Within GAM, FeIr4In3 in #123 (remark: doubtful: it relaxed to a cell whose proportions differ from the given one's by over 8%) is found to have a volume of 16.5 Å³/atom.
Within DFT-HSE06, Zn4S3Se in P-4m2 is found to have a calculated band gap of 3.09 eV.
LaCuO3 in R-3c (+2% uniaxial strain along [11-20]) was studied in DFT-r2SCAN, where its reflectance at 589 nm equals 43.72 %, its refractive index at 589 nm equals 1.258, its extinction coefficient at 589 nm equals 1.960, its refractive index at 193 nm equals 1.964 and its extinction coefficient at 193 nm equals 0.986.
Within DFT-PBEsol, Au2Cu in Cmcm (+2% biaxial strain in the (001) plane, other dimensions held) is found to have a density of states within about 0.2 eV of the Fermi level of 0.289 states/eV per atom, an energy relative to the unstrained cell of 11.99 meV/atom and a mean in-plane stress, positive in tension of 6.235 GPa.
RuNb3 in #11 was studied in PET-OMat-S (machine-learned potential), where its formation energy equals -0.13 eV/atom.
Within DFT-r2SCAN, Rh5Ni in #65 is found to have an elastic Debye temperature of 472.7 K.
Within DFT (LDA), Fe2Pd5Ni2Si in #123 is found to have a density of states within about 0.2 eV of the Fermi level of 1.109 states/eV per atom, a spin polarisation near the Fermi level of -61.79 % and a largest spin moment on one atom of 2.746 μB.
Within DFT-PBEsol, Ni2AuAl4 in R-3m is found to have a lowest optical phonon at the zone centre (negative if imaginary) of 93.37 cm⁻¹.